{"compound": "ScNbCu", "space_group": "P4/nmm", "method": "r2SCAN", "average interband ε₂ between 800 and 2500 nm": 36}
{"compound": "WIr", "space_group": "P4/mmm", "method": "r2SCAN", "average interband ε₂ between 800 and 2500 nm": 20}
{"compound": "LaInGe", "space_group": "Cmcm", "method": "r2SCAN", "average interband ε₂ between 800 and 2500 nm": 36}
{"compound": "Hf4GeSi", "space_group": "I422", "method": "r2SCAN", "average interband ε₂ between 800 and 2500 nm": 24}